First-principles data

formula; space group; system; method; remark; work function [eV]
IrPdSi₂; Pmn2₁, no. 31; (010) surface, 10.8 Å film; GGA-PBE; -; 4.92
RhCo; C2/m, no. 12; (001) surface, 7.9 Å film; r²SCAN; -; 4.64
WMo; Imma, no. 74; (001) surface, 4.4 Å film; r²SCAN; -; 4.53
φ-AgIn2; I4/mcm; (101) surface, 10.8 Å film; revPBE; -; 3.89
NbSi₂; -; (0001)-oriented film, about 9 Å thick, with Mo for the outermost Nb; GGA-PBEsol; -; 4.48
PtPd₂Ni₃Si₃; Amm2, no. 38; (010) surface, 10.6 Å film; r²SCAN; -; 4.77
GeSe₂; P3̄m1, no. 164; two-dimensional crystal, 2 layers; r²SCAN; doubtful; 5.79
TaNbN₂; P6̄m2, no. 187; (112̄0) surface, 8.8 Å film; vdW-DF-cx; -; 3.96
PdPt; P4/nmm, no. 129; (100) surface, 8.2 Å film; r²SCAN; -; 5.11
LaAgAl3; I4mm; (100) surface, 8.7 Å film; LDA; -; 4.16
NbWSi₄; C2/m, no. 12; (100) surface, 8.0 Å film; GGA-PBEsol; -; 4.29
Fe2Co; -; (010) film, about 8 Å thick ({110} on the underlying cubic axes); GGA-PBE; -; 4.88
TaMnGe₄; C2/m, no. 12; (100) surface, 8.2 Å film; GGA-PBEsol; -; 4.57
PbSi5; P3m1; (11-20) surface, 4.0 Å film; GGA-PBEsol; -; 4.48
δ-Al₃Ni₂; -; (0001) surface, 14.6 Å film; GGA-PBEsol; -; 4.35
WMo₂; Fmmm, no. 69; (010) surface, 8.9 Å film; GGA-PBEsol; -; 4.79
Pd₄ZnAl; Pmn2₁, no. 31; (100) surface, 6.1 Å film; GGA-PBEsol; -; 4.74
HfZrCN; R3m; (11-20) surface, 8.1 Å film; GGA-PBE; -; 3.12
Y₂Sc₂Si₃; P6̄m2, no. 187; (112̄0) surface, 7.1 Å film; GGA-PBEsol; -; 3.82
FeCrSi2; P21; (001) surface, 13.5 Å film; GGA-PBE; -; 4.44
Sb₂STe₂; -; Zn dopant on a Sb site (5-fold site) in a sheet, 1 in 12; PBE+D3(BJ); doubtful; 5.01
CoNiGeSi; P2₁, no. 4; (001) surface, 9.0 Å film; GGA-PBEsol; -; 4.70
Nb₂Mo₃; C2/m, no. 12; (100) surface, 13.0 Å film; r²SCAN; -; 4.00
TaSnS₂Se₂; P2/m, no. 10; two-dimensional crystal, 1 layer; PBE+D3(BJ); -; 5.32